amorphous InGaZnO4 (cooled at 3 K/ps), O atom (bonded to 2 In, 1 Ga and 1 Zn; 3.75 Å from the defect) at interstitial H (charge -1; as a hydroxyl; nearest metals In at 2.3 Å, Ga at 2.5 Å, In at 2.5 Å, Ga at 2.8 Å and Zn at 3.0 Å)
functional: LAK on r2SCAN geometries
remark: such values missed their lab check; a learned potential made the glass; metals trap two of the electrons, and in HSE06 such forms are almost never as stable as charge +1
¹⁷O quadrupole coupling constant (C_Q): -3.34 MHz